Simulation summary

At the DFT-HSE06 level, CoNiCu3 (Cm) shows a density of electronic states g(E) within roughly 0.4 eV on either side of the Fermi level of 0.287 states/eV per atom, a spin polarization near the Fermi level of -21.76 % and a highest spin moment of any atom of 2.150 Bohr magnetons.

According to DFT-PBEsol, the point defect Si_Al in V₇Al (R3̄m) (1 out of 4) has a density of electronic states g(E) within roughly 0.4 eV on either side of the Fermi level of 1.300 states/eV per atom.

According to r2SCAN+D3(BJ)-ATM, the neutral point defect Krᵢ in Sc₆In₂N (Fm3̄m) (periodic cell with 36 atoms) has a density of electronic states g(E) within roughly 0.4 eV on either side of the Fermi level of 0.787 states/eV per atom.

At the r2SCAN+SOC level, the point defect Y_Ir in D019 MoIr₃ (1 out of 18) shows a density of electronic states g(E) within roughly 0.4 eV on either side of the Fermi level of 0.698 states/eV per atom.

At the DFT-PBEsol level, the point defect Cl_O in Ba₂YbReO₆ (Fm3̄m) (1 out of 24) (remark: doubtful: the run may have ended in a false, metastable or unconverged electronic or spin state) shows a density of electronic states g(E) within roughly 0.4 eV on either side of the Fermi level of 0.848 states/eV per atom.

At the DFT-r2SCAN level, W3SiO8 (C222) shows a density of electronic states g(E) within roughly 0.4 eV on either side of the Fermi level of 0.251 states/eV per atom and an enthalpy of mixing ΔH_mix from the I41/amd end members WO₂ and SiO₂ of 68.80 meV atom⁻¹.

According to DFT-r2SCAN, the neutral point defect Au_Si in YAu₂Al₄Si (P4/nmm) (periodic cell with 32 atoms) has a density of electronic states g(E) within roughly 0.4 eV on either side of the Fermi level of 0.239 states/eV per atom.

At the r2SCAN+SOC level, the neutral point defect V_Cu (7-fold site) in YCu₃Ga₂ (P6₃/mmc) (periodic cell with 36 atoms) shows a density of electronic states g(E) within roughly 0.4 eV on either side of the Fermi level of 0.421 states/eV per atom.

According to HISS, Hf₂Se₃Te (C2/m) has a density of electronic states g(E) within roughly 0.4 eV on either side of the Fermi level of 0.061 states/eV per atom.

According to optB88-vdW, Ba₂N₂At (P1̄) has a density of electronic states g(E) within roughly 0.4 eV on either side of the Fermi level of 0.395 states/eV per atom.

According to DFT-HSE06, the neutral point defect V_Sn in Ag₂SnGeTe₄ (Fmm2) (periodic cell with 32 atoms) has a density of electronic states g(E) within roughly 0.4 eV on either side of the Fermi level of 0.324 states/eV per atom.

At the SOGGA11 level, the point defect Li_Au in YAuGa₆ (P4/mmm) (1 out of 4) shows a density of electronic states g(E) within roughly 0.4 eV on either side of the Fermi level of 0.269 states/eV per atom.

At the r2SCAN+rVV10 level, the point defect Ti_Pt in Pt₂Al₃ (P3̄m1) (1 out of 18) shows a density of electronic states g(E) within roughly 0.4 eV on either side of the Fermi level of 0.266 states/eV per atom.

At the DFT-r2SCAN level, Bi substituting for Si in FeSi (Pm-3m) (1 in 16) (remark: doubtful: the average over energy may be far from the value at the Fermi level itself, and can even change the other way) shows a density of electronic states g(E) within roughly 0.4 eV on either side of the Fermi level of 0.646 states/eV per atom.

At the DFT-r2SCAN level, the point defect Cd_Mg (next to 10 Al and 2 Mg) in Mg₃Al₁₃ (Amm2) (1 out of 6) shows a density of electronic states g(E) within roughly 0.4 eV on either side of the Fermi level of 0.324 states/eV per atom.

According to r2SCAN+D3(BJ)-ATM, a neutral Zr vacancy in HfZrSe3Te (P-3m1) (36-atom cell) has a density of electronic states g(E) within roughly 0.4 eV on either side of the Fermi level of 0.121 states/eV per atom.

According to DFT-PBEsol, the point defect Hf_Zr (site 1 of 2) in Ti₂Zr₂MoC₅ (R3m) (1 out of 8) has a density of electronic states g(E) within roughly 0.4 eV on either side of the Fermi level of 0.270 states/eV per atom.

At the SG4 level, Zr₄ZnO₂ (P2₁/m) shows a density of electronic states g(E) within roughly 0.4 eV on either side of the Fermi level of 0.490 states/eV per atom.

According to r2SCAN+D3(BJ)-ATM, the neutral point defect Nb_Mo (site 1 of 3) in NbMo₇ (R3̄m) (periodic cell with 32 atoms) has a density of electronic states g(E) within roughly 0.4 eV on either side of the Fermi level of 0.489 states/eV per atom.

According to DFT-HSE06, Pt2Ni6Ge3Si5 (Pm) has a density of electronic states g(E) within roughly 0.4 eV on either side of the Fermi level of 0.239 states/eV per atom.

According to DFT-HSE06, the point defect Mo_Ti (site 3 of 3) in Ti₃W₃Al₂C₄ (P3m1) (dopant: Mo, 16.7%) has a density of electronic states g(E) within roughly 0.4 eV on either side of the Fermi level of 0.389 states/eV per atom.

According to DFT-r2SCAN, Cd substituting for Ag in CoNiAgCu (Pmm2) (1 in 8) has a density of electronic states g(E) within roughly 0.4 eV on either side of the Fermi level of 0.654 states/eV per atom, a spin polarization near the Fermi level of -52.14 %, a net μ_spin per cell of 19.58 Bohr magnetons and a highest spin moment of any atom of 2.056 Bohr magnetons.

At the r2SCAN+SOC level, the point defect Pt_Cu (next to 10 Cu and 2 Rh) in RhCu₈ (I4/mmm) (1 out of 24) shows a density of electronic states g(E) within roughly 0.4 eV on either side of the Fermi level of 0.485 states/eV per atom.

According to DFT (LDA), HfSTe (P3m1) has a density of electronic states g(E) within roughly 0.4 eV on either side of the Fermi level of 0.247 states/eV per atom.

According to BEEF-vdW, Sc₃AsSeS (Imm2) has a density of electronic states g(E) within roughly 0.4 eV on either side of the Fermi level of 0.505 states/eV per atom and an enthalpy of mixing ΔH_mix from the Immm end members Sc₃AsSe₂ and Sc₃AsS₂ of 4.506 meV atom⁻¹.

According to DFT-HSE06, L12 Ni₃Ge (remark: doubtful: the average over energy may be far from the value at the Fermi level itself, and can even change the other way) has a density of electronic states g(E) within roughly 0.4 eV on either side of the Fermi level of 0.437 states/eV per atom.

According to BEEF-vdW, the point defect Sn_Bi in MgCu₄Bi (F4̄3m) (dopant: Sn, 12.5%) has a density of electronic states g(E) within roughly 0.4 eV on either side of the Fermi level of 0.313 states/eV per atom.

According to r2SCAN-L, Ni₅Al₃ (Pbam) has a density of electronic states g(E) within roughly 0.4 eV on either side of the Fermi level of 0.456 states/eV per atom.

At the DFT-PBEsol level, the point defect Sb_Si (next to 6 Ni and 2 Si) in PtNi₃Si₄ (P2₁/m) (1 out of 16) shows a density of electronic states g(E) within roughly 0.4 eV on either side of the Fermi level of 0.313 states/eV per atom.

At the r2SCAN+D3(BJ) level, the neutral point defect V_Ta (next to 3 S and 3 Se) in TaMoSSe₃ (P3m1) (periodic cell with 48 atoms) shows a density of electronic states g(E) within roughly 0.4 eV on either side of the Fermi level of 0.274 states/eV per atom.

At the DFT-PBEsol level, Sr₃Mn₂FeO₉ (P3m1) shows a density of electronic states g(E) within roughly 0.4 eV on either side of the Fermi level of 0.270 states/eV per atom, a spin polarization near the Fermi level of 32.18 % and a highest spin moment of any atom of 2.740 Bohr magnetons.

According to DFT (LDA), Ti3VGe4Si4 (C2) has a density of electronic states g(E) within roughly 0.4 eV on either side of the Fermi level of 0.356 states/eV per atom.